Computed values

1. Si3Sb4 (P63/m, hexagonal): RPBE (remark: doubtful: it includes the strain energy of another functional's geometry) enthalpy of formation 0.38 eV/atom